Computed values

Ti2CoPt2Si4 (space group P-3m1) by r2SCAN meta-GGA → mean atomic volume 15.6 A^3/atom
TiRu2Si (space group Fm-3m), +0.5% [110] uniaxial strain by LAK → mean atomic volume 13.7 A^3/atom